Calculated properties

transition-state theory on r2SCAN+rVV10 gives the reaction [C2H3O2]* + HfCl4 → Cl* + [C2H3O2]HfCl3* at a full inhibitor layer of acetic acid (bound by AcOH → C2H3O2* + ½ H2; 7.4 per nm²) on W(110) (clean surface) (1.48 nm² cell, gas at 10 Pa) (remark: not checked against measurements; a chelated product may be lower; an unconfirmed saddle; with estimated vibrations) a log10 of the net rate per site in s⁻¹, ignoring competing reactions (150 °C) of -24.0, a log10 of the net rate per site in s⁻¹, ignoring competing reactions (250 °C) of -19.7 and a log10 of the net rate per site in s⁻¹, ignoring competing reactions (350 °C) of -16.7. transition-state theory on optB88-vdW//r2SCAN+rVV10 predicts that the reaction CF3COOH → O2CCF3* + H* (opening one of the surface's Si-O bonds) on amorphous SiO2 with 4.1 OH per nm² (1.45 nm² cell, gas at 10 Pa) (remark: r2SCAN+rVV10 missed its lab check on sticking probabilities; a lower path may exist; one patch of a glass that a learned potential made; the product can fall back, so it assumes a further step that takes 1 s; the slab has a lower form; with estimated vibrations) has a log10 of the net rate per site in s⁻¹, ignoring competing reactions (150 °C) of -8.2, a log10 of the net rate per site in s⁻¹, ignoring competing reactions (250 °C) of -9.3, a log10 of the net rate per site in s⁻¹, ignoring competing reactions (350 °C) of -10.2 and a log10 of the net rate per site in s⁻¹, ignoring competing reactions (450 °C) of -10.9. transition-state theory on r2SCAN+rVV10 gives the reaction N-H* + RuO4 → N-RuO3(OH)* on AlN(0001), with NH2 on three in four of the top Al atoms and NH3 on the rest (1.00 nm² cell, gas at 10 Pa) (remark: this method missed its lab check on sticking probabilities; the polar slab has an unscreened field; the product can fall back, so it assumes a further step that takes 1 s) a log10 of the net rate per site in s⁻¹, ignoring competing reactions (150 °C) of -24.5, a log10 of the net rate per site in s⁻¹, ignoring competing reactions (250 °C) of -22.3, a log10 of the net rate per site in s⁻¹, ignoring competing reactions (350 °C) of -20.8 and a log10 of the net rate per site in s⁻¹, ignoring competing reactions (450 °C) of -19.7. transition-state theory on optB88-vdW//r2SCAN+rVV10 predicts that the reaction Ru(tmm)(CO)3 → C7H5O3Ru* + H* (by C-H scission; Ru(tmm)(CO)3 = tricarbonyl(trimethylenemethane)ruthenium) at a full inhibitor layer of 3-hexyne (bound by hexyne → C6H9* + ½ H2; 3.2 per nm²), less one molecule per cell, on Ru(0001) (clean surface) (1.57 nm² cell, gas at 10 Pa) (remark: not checked against measurements; assumes that the H is carried off; with estimated vibrations) has a log10 of the net rate per site in s⁻¹, ignoring competing reactions (150 °C) of -10.9, a log10 of the net rate per site in s⁻¹, ignoring competing reactions (250 °C) of -9.0 and a log10 of the net rate per site in s⁻¹, ignoring competing reactions (350 °C) of -7.8. transition-state theory on rev-vdW-DF2//r2SCAN+rVV10 gives the reaction OH* + OctPO3H2 → C8H18O3P* + H2O (OctPO3H2 = octylphosphonic acid) on amorphous Al2O3 surface bearing 7.2 OH groups per nm² (2.22 nm² cell, gas at 10 Pa) (remark: this method missed its lab check on sticking probabilities; includes a surface proton's move; no saddle was found; one patch of a glass that a learned potential made; other bonds change too; the path is probably at a poor site; the slab has a lower form; with estimated vibrations) a log10 of the net rate per site in s⁻¹, ignoring competing reactions (150 °C) of -2.2, a log10 of the net rate per site in s⁻¹, ignoring competing reactions (250 °C) of 1.2, a log10 of the net rate per site in s⁻¹, ignoring competing reactions (350 °C) of 3.2 and a log10 of the net rate per site in s⁻¹, ignoring competing reactions (450 °C) of 3.9. transition-state theory on r2SCAN+rVV10 predicts that the reaction [C4H9S]* + Hf(NEtMe)4 → NEtMe* + [C4H9S]Hf(NEtMe)3 (Hf(NEtMe)4 = tetrakis(ethylmethylamido)hafnium) at a full inhibitor layer of butanethiol (bound by BuSH + OH* → C4H9S* + H2O; 3.3 per nm²), less one molecule per cell, on amorphous HfO2 with 6.7 OH per nm² (1.19 nm² cell, gas at 10 Pa) (remark: not checked against measurements; an unconfirmed saddle; one patch of a glass that a learned potential made; the separated products may be too high; with estimated vibrations) has a log10 of the net rate per site in s⁻¹, ignoring competing reactions (150 °C) of -13.9, a log10 of the net rate per site in s⁻¹, ignoring competing reactions (250 °C) of -10.9 and a log10 of the net rate per site in s⁻¹, ignoring competing reactions (350 °C) of -9.3. transition-state theory on r2SCAN+rVV10 predicts that the reaction N-H* + Hf(NMe2)4 → N-Hf(NMe2)3* + HNMe2 (Hf(NMe2)4 = tetrakis(dimethylamido)hafnium) at a full inhibitor layer of HCOOH (bound by HCOOH + NH2* → CHO2* + NH3; 4.3 per nm²) on NH2/NH-terminated amorphous Si3N4 (4.3 NH2/nm², 4.3 NH/nm²) (1.16 nm² cell, gas at 10 Pa) (remark: not checked against measurements; an unconfirmed saddle; its edge-sharing tetrahedra may be unusually reactive; one patch of a glass that a learned potential made; the separated products may be too high; the slab has a lower form; with estimated vibrations) has a log10 of the net rate per site in s⁻¹, ignoring competing reactions (150 °C) of -0.1, a log10 of the net rate per site in s⁻¹, ignoring competing reactions (250 °C) of -0.9 and a log10 of the net rate per site in s⁻¹, ignoring competing reactions (350 °C) of -1.5. transition-state theory on optB88-vdW//r2SCAN+rVV10 gives the reaction MoCl5 → MoCl4* + Cl* at a full inhibitor layer of 1,2,4-triazole (bound by triazole → C2H2N3* + ½ H2; 5.6 per nm²) on TiN (100), bare (1.78 nm² cell, gas at 10 Pa) (remark: not checked against measurements; its electronic state is in doubt; the product can fall back, so it assumes a further step that takes 1 s; with estimated vibrations) a log10 of the net rate per site in s⁻¹, ignoring competing reactions (250 °C) of -7.5, a log10 of the net rate per site in s⁻¹, ignoring competing reactions (400 °C) of -7.1 and a log10 of the net rate per site in s⁻¹, ignoring competing reactions (550 °C) of -8.4. transition-state theory on optB88-vdW//r2SCAN+rVV10 gives the reaction [C6H12S]H* + RuO4 → [C6H12S]ORuO2(OH)* at a full inhibitor layer of hexanethiol (bound by HexSH → C6H13S* + ½ H2; 6.1 per nm²) on bare Cu(111) (1.48 nm² cell, gas at 10 Pa) (remark: not checked against measurements; from a constrained structure, not a true saddle; other bonds change too; the top may be a constrained point on the way into the layer; with estimated vibrations) a log10 of the net rate per site in s⁻¹, ignoring competing reactions (150 °C) of -12.7, a log10 of the net rate per site in s⁻¹, ignoring competing reactions (250 °C) of -10.2 and a log10 of the net rate per site in s⁻¹, ignoring competing reactions (350 °C) of -8.4. transition-state theory on HSE06-D3(BJ)//r2SCAN+rVV10 gives the reaction [C5H6N]* + Ru(tmm)(CO)3 → [C5H6N]Ru(tmm)(CO)2* + CO (Ru(tmm)(CO)3 = tricarbonyl(trimethylenemethane)ruthenium) at a full inhibitor layer of pyridine (bound by pyridine + H* → C5H6N*; 1.4 per nm²), less one molecule per cell, on amorphous TiO2 surface bearing 4.1 OH groups per nm² (1.46 nm² cell, gas at 10 Pa) (remark: not checked against measurements; a product has no bond to the surface, and might desorb; an unconfirmed saddle; one patch of a glass that a learned potential made; with estimated vibrations) a log10 of the net rate per site in s⁻¹, ignoring competing reactions (150 °C) of -17.0, a log10 of the net rate per site in s⁻¹, ignoring competing reactions (250 °C) of -13.9 and a log10 of the net rate per site in s⁻¹, ignoring competing reactions (350 °C) of -11.8. transition-state theory on rev-vdW-DF2//r2SCAN+rVV10 gives the reaction Mo(PhEt)2 → C16H19Mo* + H* (by C-H scission; Mo(PhEt)2 = bis(ethylbenzene)molybdenum) at a full inhibitor layer of bis(dimethylamino)dimethylsilane (bound by SiMe2(NMe2)2 → SiC6H17N2* + ½ H2; 2.0 per nm²), less one molecule per cell, on Mo(110) (clean surface) (1.54 nm² cell, gas at 10 Pa) (remark: not checked against measurements; a by-product's leaving isn't counted; a spectator ligand has slipped on or left its metal; a structure isn't fully relaxed; assumes that the H is carried off; with estimated vibrations) a log10 of the net rate per site in s⁻¹, ignoring competing reactions (150 °C) of 4.2, a log10 of the net rate per site in s⁻¹, ignoring competing reactions (250 °C) of 4.1 and a log10 of the net rate per site in s⁻¹, ignoring competing reactions (350 °C) of 4.1. transition-state theory on rev-vdW-DF2//r2SCAN+rVV10 predicts that the reaction SiH4 → SiH3* + H* (opening one of the surface's Si-Si bonds) on Si(110) surface with each topmost Si atom capped by one hydrogen atom (1.25 nm² cell, gas at 10 Pa) (remark: this method missed its lab check on sticking probabilities; the product can fall back, so it assumes a further step that takes 1 s; with estimated vibrations) has a log10 of the net rate per site in s⁻¹, ignoring competing reactions (150 °C) of -25.9, a log10 of the net rate per site in s⁻¹, ignoring competing reactions (250 °C) of -20.9, a log10 of the net rate per site in s⁻¹, ignoring competing reactions (350 °C) of -19.2 and a log10 of the net rate per site in s⁻¹, ignoring competing reactions (450 °C) of -18.2. transition-state theory on ωB97M-V//r2SCAN+rVV10 predicts that the reaction O-H* + HfCp(OMe)3 → O-Hf(OMe)3* + CpH (HfCp(OMe)3 = (cyclopentadienyl)trimethoxohafnium) on hydroxylated monoclinic ZrO2(-111), with 4.5 bridging OH per nm² (1.33 nm² cell, gas at 10 Pa) (remark: r2SCAN+rVV10 missed its lab check on sticking probabilities; includes a rearrangement of the surface) has a log10 of the net rate per site in s⁻¹, ignoring competing reactions (150 °C) of 2.5, a log10 of the net rate per site in s⁻¹, ignoring competing reactions (250 °C) of 4.0, a log10 of the net rate per site in s⁻¹, ignoring competing reactions (350 °C) of 4.1 and a log10 of the net rate per site in s⁻¹, ignoring competing reactions (450 °C) of 4.0. transition-state theory on r2SCAN+rVV10 predicts that the reaction O-H* + WF6 → O-WF5* + HF on disordered RuO2 on Ru(0001) with an OH density of 3.8 nm⁻² (ruthenium native-oxide model) (1.57 nm² cell, gas at 10 Pa) (remark: this method missed its lab check on sticking probabilities; a lower path may exist; includes a rearrangement of the surface; one patch of a glass that a learned potential made; other bonds change too; with estimated vibrations) has a log10 of the net rate per site in s⁻¹, ignoring competing reactions (150 °C) of 0.4, a log10 of the net rate per site in s⁻¹, ignoring competing reactions (250 °C) of 1.3, a log10 of the net rate per site in s⁻¹, ignoring competing reactions (350 °C) of 1.1 and a log10 of the net rate per site in s⁻¹, ignoring competing reactions (450 °C) of 1.0.